{"compound": "pair of neutral Zr and Nb atoms in vacuum", "system": "lowest electronic state found, classical scattering by the repulsive part of the potential, by centre-of-mass energy", "method": "scalar-relativistic LDA", "remark": "not checked against measurements", "σ_m at 100 eV [Å²]": 4.52, "σ_m at 300 eV [Å²]": 3.01, "σ_m at 1000 eV [Å²]": 1.69, "σ_m at 3000 eV [Å²]": 0.877}
{"compound": "pair of neutral Co and Te atoms in vacuum", "system": "lowest electronic state found, classical scattering by the repulsive part of the potential, by centre-of-mass energy", "method": "scalar-relativistic MP2", "remark": "not checked against measurements; less sure, as one determinant describes the pair poorly", "σ_m at 100 eV [Å²]": 4.30}
{"compound": "an isolated pair of neutral Pd and La atoms", "system": "lowest electronic state found, classical scattering by the repulsive part of the potential, by centre-of-mass energy", "method": "scalar-relativistic PBE0", "remark": "not checked against measurements", "σ_m at 100 eV [Å²]": 5.07, "σ_m at 300 eV [Å²]": 3.43, "σ_m at 1000 eV [Å²]": 2.01, "σ_m at 3000 eV [Å²]": 1.09}
{"compound": "an isolated pair of neutral Sn and Lu atoms", "system": "lowest electronic state found, classical scattering by the repulsive part of the potential, by centre-of-mass energy", "method": "scalar-relativistic LDA", "remark": "not checked against measurements", "σ_m at 100 eV [Å²]": 5.43, "σ_m at 300 eV [Å²]": 3.49, "σ_m at 1000 eV [Å²]": 2.00, "σ_m at 3000 eV [Å²]": 1.13}
{"compound": "an isolated pair of neutral C and Pd atoms", "system": "lowest electronic state found, classical scattering by the repulsive part of the potential, by centre-of-mass energy", "method": "scalar-relativistic ωB97M-V", "remark": "not checked against measurements", "σ_m at 100 eV [Å²]": 2.33, "σ_m at 300 eV [Å²]": 1.44, "σ_m at 1000 eV [Å²]": 0.707, "σ_m at 3000 eV [Å²]": 0.310}
{"compound": "an isolated pair of neutral Br and Cs atoms", "system": "lowest electronic state found, classical scattering by the repulsive part of the potential, by centre-of-mass energy", "method": "scalar-relativistic PBE0", "remark": "not checked against measurements", "σ_m at 100 eV [Å²]": 5.72, "σ_m at 300 eV [Å²]": 3.44, "σ_m at 1000 eV [Å²]": 1.84, "σ_m at 3000 eV [Å²]": 0.958}
{"compound": "pair of neutral Cr and In atoms in vacuum", "system": "lowest electronic state found, classical scattering by the repulsive part of the potential, by centre-of-mass energy", "method": "scalar-relativistic Hartree-Fock", "remark": "not checked against measurements", "σ_m at 100 eV [Å²]": 4.58, "σ_m at 300 eV [Å²]": 2.72, "σ_m at 1000 eV [Å²]": 1.43, "σ_m at 3000 eV [Å²]": 0.751}
{"compound": "pair of neutral He and Te atoms in vacuum", "system": "lowest electronic state found, classical scattering by the repulsive part of the potential, by centre-of-mass energy", "method": "scalar-relativistic MP2", "remark": "not checked against measurements", "σ_m at 100 eV [Å²]": 1.81, "σ_m at 300 eV [Å²]": 0.916, "σ_m at 1000 eV [Å²]": 0.369, "σ_m at 3000 eV [Å²]": 0.138}
{"compound": "an isolated pair of neutral Ag and Tl atoms", "system": "lowest electronic state found, classical scattering by the repulsive part of the potential, by centre-of-mass energy", "method": "scalar-relativistic CCSD(T)", "remark": "not checked against measurements", "σ_m at 100 eV [Å²]": 5.83, "σ_m at 300 eV [Å²]": 3.82}
{"compound": "an isolated pair of neutral Ca and Cs atoms", "system": "lowest electronic state found, classical scattering by the repulsive part of the potential, by centre-of-mass energy", "method": "scalar-relativistic Hartree-Fock", "remark": "not checked against measurements", "σ_m at 100 eV [Å²]": 5.48, "σ_m at 300 eV [Å²]": 3.11, "σ_m at 1000 eV [Å²]": 1.50, "σ_m at 3000 eV [Å²]": 0.741}
{"compound": "pair of neutral Ar and Pd atoms in vacuum", "system": "lowest electronic state found, classical scattering by the repulsive part of the potential, by centre-of-mass energy", "method": "scalar-relativistic LDA", "remark": "not checked against measurements", "σ_m at 100 eV [Å²]": 3.82, "σ_m at 300 eV [Å²]": 2.38, "σ_m at 1000 eV [Å²]": 1.30, "σ_m at 3000 eV [Å²]": 0.636}
{"compound": "an isolated pair of neutral In and Bi atoms", "system": "lowest electronic state found, classical scattering by the repulsive part of the potential, by centre-of-mass energy", "method": "scalar-relativistic LDA", "remark": "not checked against measurements", "σ_m at 100 eV [Å²]": 5.82, "σ_m at 300 eV [Å²]": 3.90, "σ_m at 1000 eV [Å²]": 2.28, "σ_m at 3000 eV [Å²]": 1.28}
{"compound": "pair of neutral Xe and Pb atoms in vacuum", "system": "lowest electronic state found, classical scattering by the repulsive part of the potential, by centre-of-mass energy", "method": "scalar-relativistic Hartree-Fock", "remark": "not checked against measurements", "σ_m at 100 eV [Å²]": 6.57, "σ_m at 300 eV [Å²]": 4.17, "σ_m at 1000 eV [Å²]": 2.41, "σ_m at 3000 eV [Å²]": 1.33}
{"compound": "pair of neutral Fe and Rb atoms in vacuum", "system": "lowest electronic state found, classical scattering by the repulsive part of the potential, by centre-of-mass energy", "method": "scalar-relativistic PBE0", "remark": "not checked against measurements", "σ_m at 100 eV [Å²]": 3.79, "σ_m at 300 eV [Å²]": 2.38, "σ_m at 1000 eV [Å²]": 1.31, "σ_m at 3000 eV [Å²]": 0.663}
{"compound": "pair of neutral Si and Zn atoms in vacuum", "system": "lowest electronic state found, classical scattering by the repulsive part of the potential, by centre-of-mass energy", "method": "scalar-relativistic Hartree-Fock", "remark": "not checked against measurements", "σ_m at 100 eV [Å²]": 3.00, "σ_m at 300 eV [Å²]": 1.78, "σ_m at 1000 eV [Å²]": 0.900, "σ_m at 3000 eV [Å²]": 0.418}
{"compound": "pair of neutral Tc and Lu atoms in vacuum", "system": "lowest electronic state found, classical scattering by the repulsive part of the potential, by centre-of-mass energy", "method": "scalar-relativistic r2SCAN", "remark": "not checked against measurements", "σ_m at 100 eV [Å²]": 4.58, "σ_m at 300 eV [Å²]": 3.11, "σ_m at 1000 eV [Å²]": 1.86, "σ_m at 3000 eV [Å²]": 1.05}
{"compound": "pair of neutral Cu and Sr atoms in vacuum", "system": "lowest electronic state found, classical scattering by the repulsive part of the potential, by centre-of-mass energy", "method": "scalar-relativistic CCSD(T)", "remark": "not checked against measurements; less sure, as one determinant describes the pair poorly", "σ_m at 100 eV [Å²]": 3.86, "σ_m at 300 eV [Å²]": 2.41, "σ_m at 1000 eV [Å²]": 1.37, "σ_m at 3000 eV [Å²]": 0.717}
{"compound": "pair of neutral Zn and Lu atoms in vacuum", "system": "lowest electronic state found, classical scattering by the repulsive part of the potential, by centre-of-mass energy", "method": "scalar-relativistic PBE0", "remark": "not checked against measurements", "σ_m at 100 eV [Å²]": 4.32, "σ_m at 300 eV [Å²]": 2.75, "σ_m at 1000 eV [Å²]": 1.58, "σ_m at 3000 eV [Å²]": 0.890}
{"compound": "pair of neutral Co and Bi atoms in vacuum", "system": "lowest electronic state found, classical scattering by the repulsive part of the potential, by centre-of-mass energy", "method": "scalar-relativistic LDA", "remark": "not checked against measurements", "σ_m at 100 eV [Å²]": 4.68, "σ_m at 300 eV [Å²]": 3.03, "σ_m at 1000 eV [Å²]": 1.69, "σ_m at 3000 eV [Å²]": 0.937}
{"compound": "pair of neutral Ar and Xe atoms in vacuum", "system": "lowest electronic state found, classical scattering by the repulsive part of the potential, by centre-of-mass energy", "method": "scalar-relativistic Hartree-Fock", "remark": "the same calculation in r2SCAN missed its lab check on noble gases' repulsion below 80 eV", "σ_m at 100 eV [Å²]": 5.37, "σ_m at 300 eV [Å²]": 3.04, "σ_m at 1000 eV [Å²]": 1.46, "σ_m at 3000 eV [Å²]": 0.702}
{"compound": "an isolated pair of neutral Sc and In atoms", "system": "lowest electronic state found, classical scattering by the repulsive part of the potential, by centre-of-mass energy", "method": "scalar-relativistic r2SCAN", "remark": "not checked against measurements", "σ_m at 100 eV [Å²]": 4.50, "σ_m at 300 eV [Å²]": 2.67, "σ_m at 1000 eV [Å²]": 1.41, "σ_m at 3000 eV [Å²]": 0.713}
{"compound": "pair of neutral He and S atoms in vacuum", "system": "lowest electronic state found, classical scattering by the repulsive part of the potential, by centre-of-mass energy", "method": "scalar-relativistic r2SCAN", "remark": "not checked against measurements", "σ_m at 100 eV [Å²]": 1.08, "σ_m at 300 eV [Å²]": 0.519, "σ_m at 1000 eV [Å²]": 0.166, "σ_m at 3000 eV [Å²]": 0.0478}
{"compound": "pair of neutral Rh and Ag atoms in vacuum", "system": "lowest electronic state found, classical scattering by the repulsive part of the potential, by centre-of-mass energy", "method": "scalar-relativistic r2SCAN", "remark": "not checked against measurements", "σ_m at 100 eV [Å²]": 4.97, "σ_m at 300 eV [Å²]": 3.19, "σ_m at 1000 eV [Å²]": 1.84, "σ_m at 3000 eV [Å²]": 1.02}
{"compound": "an isolated pair of neutral Cr and Bi atoms", "system": "lowest electronic state found, classical scattering by the repulsive part of the potential, by centre-of-mass energy", "method": "scalar-relativistic r2SCAN", "remark": "not checked against measurements", "σ_m at 100 eV [Å²]": 5.01, "σ_m at 300 eV [Å²]": 3.10, "σ_m at 1000 eV [Å²]": 1.67, "σ_m at 3000 eV [Å²]": 0.903}
{"compound": "an isolated pair of neutral H and Zn atoms", "system": "lowest electronic state found, classical scattering by the repulsive part of the potential, by centre-of-mass energy", "method": "scalar-relativistic Hartree-Fock", "remark": "not checked against measurements", "σ_m at 100 eV [Å²]": 0.761, "σ_m at 300 eV [Å²]": 0.348, "σ_m at 1000 eV [Å²]": 0.127, "σ_m at 3000 eV [Å²]": 0.0391}
{"compound": "an isolated pair of neutral Ga and Hg atoms", "system": "lowest electronic state found, classical scattering by the repulsive part of the potential, by centre-of-mass energy", "method": "scalar-relativistic MP2", "remark": "not checked against measurements", "σ_m at 100 eV [Å²]": 4.81, "σ_m at 300 eV [Å²]": 3.13}
{"compound": "pair of neutral Ge and Pd atoms in vacuum", "system": "lowest electronic state found, classical scattering by the repulsive part of the potential, by centre-of-mass energy", "method": "scalar-relativistic r2SCAN", "remark": "not checked against measurements", "σ_m at 100 eV [Å²]": 4.34, "σ_m at 300 eV [Å²]": 2.82, "σ_m at 1000 eV [Å²]": 1.53, "σ_m at 3000 eV [Å²]": 0.818}
{"compound": "pair of neutral V and Ga atoms in vacuum", "system": "lowest electronic state found, classical scattering by the repulsive part of the potential, by centre-of-mass energy", "method": "scalar-relativistic CCSD(T)", "remark": "not checked against measurements; less sure, as one determinant describes the pair poorly", "σ_m at 100 eV [Å²]": 3.61, "σ_m at 300 eV [Å²]": 2.15, "σ_m at 1000 eV [Å²]": 1.09, "σ_m at 3000 eV [Å²]": 0.564}
{"compound": "an isolated pair of neutral S and Ru atoms", "system": "lowest electronic state found, classical scattering by the repulsive part of the potential, by centre-of-mass energy", "method": "scalar-relativistic MP2", "remark": "not checked against measurements; less sure, as one determinant describes the pair poorly", "σ_m at 300 eV [Å²]": 2.32, "σ_m at 1000 eV [Å²]": 1.20, "σ_m at 3000 eV [Å²]": 0.582}
{"compound": "pair of neutral Rh and Re atoms in vacuum", "system": "lowest electronic state found, classical scattering by the repulsive part of the potential, by centre-of-mass energy", "method": "scalar-relativistic CCSD(T)", "remark": "not checked against measurements; less sure, as one determinant describes the pair poorly", "σ_m at 100 eV [Å²]": 4.82}
{"compound": "pair of neutral C and Al atoms in vacuum", "system": "lowest electronic state found, classical scattering by the repulsive part of the potential, by centre-of-mass energy", "method": "scalar-relativistic CCSD(T)", "remark": "not checked against measurements", "σ_m at 100 eV [Å²]": 1.76, "σ_m at 300 eV [Å²]": 0.867, "σ_m at 1000 eV [Å²]": 0.359, "σ_m at 3000 eV [Å²]": 0.126}
{"compound": "pair of neutral C and Cr atoms in vacuum", "system": "lowest electronic state found, classical scattering by the repulsive part of the potential, by centre-of-mass energy", "method": "scalar-relativistic PBE0", "remark": "not checked against measurements", "σ_m at 100 eV [Å²]": 1.83, "σ_m at 300 eV [Å²]": 1.07, "σ_m at 1000 eV [Å²]": 0.483, "σ_m at 3000 eV [Å²]": 0.194}